First-principles data

According to optB88-vdW//rev-vdW-DF2, the reaction W(C2H4)Br* → W(C2H4)* + Br* on W(110) (remark: the same calculation in rev-vdW-DF2 missed its lab check) has a reaction barrier measured from the adsorbed reactant of 0.50 eV.